At the r2SCAN+rVV10 level, an isolated F atom adsorbed on the basal plane of single-layer 1T-ZrS2 (remark: may depend on the cell and k-mesh) shows a distance to the closest Zr atom at the transition state for the easiest surface hop of 2.01 Å, an adatom z coordinate at the saddle point of the easiest hop, with the clean surface's topmost atom at z = 0 of 0.71 Å, an atoms-in-molecules (AIM) charge at the saddle point of the minimum-barrier hop of -0.72 e and an adatom spin moment magnitude (Hirshfeld) at the lowest-barrier hopping saddle point of 0.03 μB.